Calculated properties

When a C atom (in a molecule with no bond to the surface; bonded to H, N and C; one of 2 alike) of intact adsorbed pyridine on α-cristobalite SiO2(101) with 2.4 OSiMe3 and 2.4 OH per nm² (coverage 0.61 per nm²) is calculated with r2SCAN+rVV10 (remark: one of several forms of this termination), the d_C-H is 1.08 angstrom, the d_C-N is 1.33 angstrom, the d(C–C) is 1.39 angstrom and the height relative to the topmost heavy atom of the surface before adsorption is -1.3 angstrom.